Formula	Symmetry	Case	Functional	Remark	Result	observed
the reaction CH4* → CH3* + H* on Al/Ir-terminated IrAl(110)	-	-	r²SCAN+rVV10//rev-vdW-DF2	not checked against measurements	ΔE of reaction with adsorbates at infinite separation -0.18 eV	-
B27-titanium monoboride	-	-	r²SCAN+rVV10//rev-vdW-DF2	not checked against measurements	formation energy -0.9 eV/atom	formation enthalpy = -160 kJ/mol, or -0.829 eV/atom (298 K)
gaseous RuI(CO)3	-	name: tricarbonyliodoruthenium	ωB97M-V//ωB97X-D3(BJ)	-	Ru 4d AO contribution to the excess-electron MO (optimized anion) 76 %; Ru 5s AO contribution to the excess-electron MO (optimized anion) 10 %; C 2p AO contribution to the excess-electron MO (optimized anion) 7 %; O 2p AO contribution to the excess-electron MO (optimized anion) 5 %; RMS radius of the excess-electron orbital in the relaxed anion 1.4 Å	-
gas-phase reaction CuCp(vtms) → CuCp + SiMe3(vinyl)	-	vtms: vinyltrimethylsilane	PBE0-D3(BJ)	this method missed its lab check	ΔH_diss(298 K) of the bond 193.7 kJ/mol; ΔrS(298 K, 1 bar) 171 J/(mol K)	-
adsorbate-free W(110) against non-crystalline Si3N4 with 4.3 NH2 and 4.3 NH per square nanometre	-	initial uptake of MoCl5 after the inhibitor tris(dimethylamino)(methyl)silane (100 Pa; a full layer wherever it stays), precursor at 10 Pa	transition-state theory on r²SCAN+rVV10 (no better than guessing on published processes)	this method missed its lab check on sticking probabilities; first steps on ideal surfaces, not a film's selectivity; one patch of a glass that a learned potential made; the slab has a lower form; this approach missed its lab check on selectivity; uptake on Si3N4 may be too high; uptake on W(110) may be too high	log10 of the ratio of the uptake rate on W(110) to that on Si3N4 at 250 °C 0.0; log10 of the ratio of the uptake rate on W(110) to that on Si3N4 at 400 °C 0.1; log10 of the ratio of the uptake rate on W(110) to that on Si3N4 at 550 °C 0.5	-
CH2N(a) → HCN(a) + H(a) on the Al-terminated (110) face of Al3Ta	-	-	harmonic transition-state theory on r²SCAN+rVV10//rev-vdW-DF2	the same calculation in rev-vdW-DF2 missed its lab check on barriers	log₁₀ of the forward rate constant k_f (s⁻¹) at 200 °C -2.9; log₁₀ of the forward rate constant k_f (s⁻¹) at 300 °C -0.1; log₁₀ of the forward rate constant k_f (s⁻¹) at 400 °C 1.9	-
amorphous In-Ga-Zn oxide (In:Ga:Zn = 1:3:2)	-	O atom (bonded to 1 Ga and 2 Zn; 1.89 Å from the defect) at interstitial H (charge +1; as a hydroxyl; nearest metals Zn at 2.5 Å, In at 2.7 Å, Zn at 2.8 Å, Ga at 3.0 Å and Zn at 3.0 Å)	HSE06 on r²SCAN geometries	such values missed their lab check; a learned potential made the glass; the sign means little, as η is near 1	C_Q(¹⁷O) -3.70 MHz	-
stack of amorphous SiO2 on monolayer MoS2	-	interface 2	HISS	one small model of the interface; the same calculation in HSE06 missed its lab check	valence band offset (VBM of monolayer MoS2 less that of amorphous SiO2) 3.40 eV; conduction band offset (CBM of amorphous SiO2 less that of monolayer MoS2) 3.00 eV	-
amorphous oxide with a metal composition of In:Ga:Zn = 1:1:2	-	H atom (neighbours Zn at 1.69 Å (which has 3 O), Zn at 1.75 Å (4 O); nearest O at 2.53 and 2.77 Å) at an O vacancy holding two H (charge +1; as two H on metals; the missing O was bonded to 1 In and 3 Zn; nearest metals Zn at 1.8 Å, Zn at 2.1 Å, In at 2.1 Å, Zn at 2.6 Å and Zn at 3.5 Å)	r²SCAN	a learned potential made the glass; this form is never the stable one in HSE06	isotropic ¹H HFCC 364 MHz; principal value of A(¹H) with the smallest magnitude 363 MHz; ¹H hyperfine coupling tensor principal component (intermediate in magnitude) 363 MHz; largest-magnitude principal value of the ¹H hyperfine tensor 368 MHz	-
the reaction cyclo[CH2CH2CH2CH2CH2CH2]* → cyclo[CH2CH2CH2CH2CH2CH]* + H* on Mo(111)	-	-	harmonic transition-state theory on optB88-vdW//rev-vdW-DF2	the same calculation in rev-vdW-DF2 missed its lab check on barriers	log₁₀ of the forward rate constant k_f (s⁻¹) at 200 °C 7.4; log₁₀ of the forward rate constant k_f (s⁻¹) at 300 °C 8.3; log₁₀ of the forward rate constant k_f (s⁻¹) at 400 °C 8.9; log10 of the site-normalized backward rate constant in s⁻¹ at unit coverages, 300 °C 6.2; log10 γ at 300 °C, γ = reaction probability per gas-surface collision -1.1	-
face-centered cubic gold	-	Sc_Au center	RPBE	the same calculation in PBEsol missed its lab check	triply degenerate eigenvalue of the elastic dipole tensor (> 0 for dilatation of the crystal) 1.3 eV	-
Si substituting for Ni at the coincidence interface of NiAl(110) with two sheets of graphene	-	one solute atom per 1.04 nm², matched at 9:20 surface cells, rotated by 30°, graphene strained by 0.8% and -1.2%	RPBE+D4	the same calculation in r2SCAN missed its lab check; an idealized interface, with no sites tried inside the graphene; a lower, rearranged form isn't counted	Rice-Wang change in work of separation per solute atom, solute on the NiAl fracture surface (negative if embrittling) 0.01 eV	-
polar orthorhombic (Pca21) ZrO2 with Ba on 3.12% of the cation sites and compensating vacancies on 1.56% of the O sites	-	(001) film at 0% biaxial strain, one quasi-random Zr31BaO63 cell, lowest unconstrained path found for polarization reversal in 32 formula units	HSE06 on r²SCAN+rVV10 geometries	-	theoretical band gap E_g (at the transition state) 5.3 eV	-
amorphous Al2O3 surface with an OH density of 7.2 nm⁻²	-	reaction O-H* + MoO2Cl2 → O-MoO2Cl* + HCl at a full inhibitor layer of aniline (bound by aniline + OH* → C6H6N* + H2O; 4.5 per nm²), less one molecule per cell,, 1.11 nm² cell	rev-vdW-DF2//r²SCAN+rVV10	not checked against measurements; from a constrained structure, not a true saddle; one patch of a glass that a learned potential made; the slab has a lower form	saddle-point energy relative to the isolated reactants 0.17 eV; surface reaction barrier starting from the adsorbed state 0.58 eV	-
NbNiTe5	Cmcm	r2SCAN structure, axes a < b < c	HSE06 + Boltzmann transport with a constant relaxation time	the same calculation in r2SCAN missed its lab check on Hall coefficients for a constant mean free path; without dispersion, so weakly bound layers or chains may lie too far apart; a component's sign depends on the scattering that is assumed; so anisotropic that a polycrystal's value can lie far from the mean	ordinary R_H (B ∥ a, B → 0, 295 K) -30.4 ×10⁻¹⁰ m³/C; low-field Hall coefficient R_0 for H ∥ b at T = 295 K 4.58 ×10⁻¹⁰ m³/C; normal Hall coefficient at 295 K in a weak magnetic field parallel to c (negative for n-type conduction) -3.60 ×10⁻¹⁰ m³/C; low-field ordinary Hall constant at 295 K, averaged over field directions (positive if hole-like) -9.79 ×10⁻¹⁰ m³/C	-
H2S/diamond(111) with 1 ML of H atop the surface C atoms	-	coverage 1.14 per nm², intact	rev-vdW-DF2//r²SCAN+rVV10	not checked against measurements	adsorption energy E_ads (negative = exothermic) -0.14 eV	-
the gas-phase dissociation PbF4⁺ → PbF3⁺ + F	-	-	ωB97M-V//ωB97X-D3(BJ)	not checked against measurements	fragmentation energy at 0 K 0.40 eV	-
H at an O vacancy site in amorphous In Ga oxide with In and Ga in the atomic ratio 2:1	-	mean over sites, Fermi level at the conduction band minimum, against ½O2 and ½H2	r²SCAN	a learned potential made the glass; not checked against measurements	formation energy of the defect in the +1 charge state 2.90 eV	-
SiH2F2* → SiH2F* + F* on the Si-terminated C54-TiSi2(111) surface	-	-	optB88-vdW//rev-vdW-DF2	not checked against measurements	ΔE of reaction with adsorbates at infinite separation 0.16 eV	-
Ga vacancy with added 3 H near the interface of amorphous SiO2 on amorphous InGaZnO4 (model 2)	-	2.4 Å into the amorphous InGaZnO4 from interface 1	HSE06	one site in one model; a metastable level; includes a wider rearrangement of the stack; an unsure charge correction; this method missed its lab check	(+4/+3) charge transition level above the a-InGaZnO4 VBM 1.27 eV; (+3/+2) charge transition level above the a-InGaZnO4 VBM 1.03 eV	-
amorphous Si3N4 with 4.3 NH2 and 4.3 NH per nm²	-	tetrakis(dimethylamido)hafnium adsorbed on a full inhibitor layer of pivalic acid (bound by tBuCOOH + NH2* → C5H9O2* + NH3; 3.4 per nm²), less one molecule per cell,, 1.16 nm² cell	r²SCAN+rVV10	one patch of a glass that a learned potential made; the slab has a lower form	shortest H···H distance between the molecule and an inhibitor 2.28 Å; h(Hf) of the precursor above the uppermost heavy atom of the unperturbed layer 1.9 Å; net Bader charge of the adsorbed molecule 0.01 e	-
cleavage of one H atom from adsorbed CH3NCCH2 to form CH3NCCH* and H* on the Sc/Si termination of ScSi(010) (axes chosen so that c < a < b)	-	-	rev-vdW-DF2	this method missed its lab check	activation energy from the adsorbed reactant 0.87 eV; apparent activation energy relative to the gas-phase reactant -1.89 eV	-
amorphous Si2N2O with surface coverages of 1.7 nm⁻² for NH2, 3.4 nm⁻² for OH and 3.4 nm⁻² for NH	-	reaction N-H* + SiH3Me → N-SiH2Me* + H2 (SiH3Me = methylsilane), 1.18 nm² cell	rev-vdW-DF2//r²SCAN+rVV10	not checked against measurements; its edge-sharing tetrahedra may be unusually reactive; one patch of a glass that a learned potential made; the slab has a lower form	adsorbed-product state energy with respect to the isolated reactants -0.54 eV; reaction energy between isolated reactants and isolated products -0.52 eV; E_des of the gaseous product 0.02 eV	-
non-crystalline InGaZnO4	-	O atom (of a hydroxyl; neighbours Ga at 1.92 Å (which has 5 O), Zn at 1.98 Å (5 O); H at 0.983 Å; 0.98 Å from the defect) at interstitial H (charge -1; as a hydroxyl; nearest metals Ga at 2.4 Å, Ga at 2.4 Å, Zn at 2.6 Å, Zn at 3.1 Å and Zn at 3.1 Å)	r²SCAN	not checked against measurements; a learned potential made the glass; metals trap two of the electrons, and in HSE06 such forms are almost never as stable as charge +1; includes a lasting rearrangement of the glass; without the cell's charged background, about 0.2 eV higher per unit of positive charge; with the core hole its sign may differ	initial-state O 1s core-level shift (CLS) from the mean O binding energy in the defect-free film -0.29 eV; O 1s binding energy shift without final-state effects, relative to the same atom in the absence of the defect -0.07 eV	-